Simulation summary

NiCo2S4 (Fd-3m) / r2SCAN / density of electronic states g(E) within roughly 0.4 eV on either side of the Fermi level: 0.532 states/eV per atom